Calculated properties

Calculations on Cl on O's site in amorphous InGaZnO4 of low density (5.24 g/cm³) (at an O site originally bonded to Ga at 1.84 Å, Ga at 1.84 Å, Zn at 2.04 Å) with HISS (remark: a learned potential made the glass; not checked against measurements; one site in one model) yield a charge-state transition level (1+/1-) under the CBM of -0.48 eV.
With HISS, we obtain for N on O's site in amorphous In-Zn oxide (In:Zn = 1:5) (at an O site originally bonded to Zn at 1.94 Å, Zn at 1.94 Å, Zn at 2.03 Å, Zn at 2.14 Å) (remark: a learned potential made the glass; not checked against measurements, and a related check on crystals missed; a single hole may be bound too weakly; one site in one model) a charge-state transition level (1+/0) under the CBM of 1.05 eV, a charge-state transition level (0/1-) under the CBM of 0.86 eV, a charge-state transition level (1+/0) referenced to the VBM of 1.81 eV and a charge-state transition level (0/1-) referenced to the VBM of 2.00 eV.